Simulation summary

HISS predicts that tetragonal InGaAsP (space group P-4m2) (+1.5% uniaxial strain along [001]) has a lowest zone-center optical phonon frequency (negative if imaginary) of 58.91 cm⁻¹.

r2SCAN+rVV10 gives trigonal Ge6SSeTe4 (space group P3m1) (-2% biaxial strain in the (0001) plane) a lowest zone-center optical phonon frequency (negative if imaginary) of 32.77 cm⁻¹.